Calculations on the (010) surface of CrGa2Sb2 [Ibam] (d_slab = 5.8 Å) with GGA-PBEsol yield a surface energy of 0.36 J/m2.
Calculations on the (110) surface of FePt4Pd4 [I4/mmm] (d_slab = 17.4 Å) with r²SCAN yield a density of states within about 0.2 eV of the Fermi level of 0.831 states/eV per atom, a spin polarisation near the Fermi level of -17.95 % and a largest spin moment on one atom of 3.581 μB.
Calculations on the (11-20) surface of InAl2NAs2 [P3m1] (d_slab = 7.7 Å) with r²SCAN yield a mean distance to the nearest neighbour of 2.168 Å, a distance between the film's outermost nuclei of 6.606 Å and a shortest distance between two atoms of 1.785 Å.
With r²SCAN, we obtain for the (100) surface of Cd2Zn3S4Se [Imm2] (d_slab = 3.9 Å) an ionization energy of 6.09 eV.
With rSCAN, we obtain for a sheet of W2S3Se [P21/m] (2 layers) an ionization energy of 5.12 eV.
With HISS, we obtain for Sr substituting for Mo in MoP [P3m1] (1 in 18) a density of states within about 0.4 eV of the Fermi level of 0.295 states/eV per atom.
Calculations on the (110) surface of ZrTiCoPd [P4mm] (d_slab = 6.3 Å) with LDA (remark: doubtful: it includes the strain energy of another functional's geometry) yield a surface energy of 2.13 J/m2.
With HSE, we obtain for As_S in MgAg2SnS4 [P-42m] (sublattice concentration 1/16) a lattice constant a of 5.663 Å, a lattice constant c of 6.048 Å, a mean distance from the doped site to its 4 nearest neighbours of 2.579 Å and a change in volume per atom of 0.706 %.
With GGA-PBEsol, we obtain for neutral v_N (site 4 of 7) in HfZr4Nb2N7 [Cm] (supercell of 42 atoms) a density of states within about 0.4 eV of the Fermi level of 0.339 states/eV per atom.
Calculations on neutral C_i in Ti3Co5B2 [P4/mbm] (40-atom cell, chemical potentials of the pure elements) with GGA-PBEsol (remark: doubtful) yield a formation energy of 1.04 eV.
Calculations on BaFeSi3 [I4mm] with HSE (remark: doubtful: it includes the strain energy of another functional's geometry) yield a formation energy of 0.17 eV/atom.
With HSE06+D3(BJ), we obtain for Al_Se (site 2 of 2) in SeO2 [Pmc2_1] (sublattice concentration 1/8) (remark: doubtful: it includes the strain energy of another functional's geometry) a substitution energy of -3.59 eV.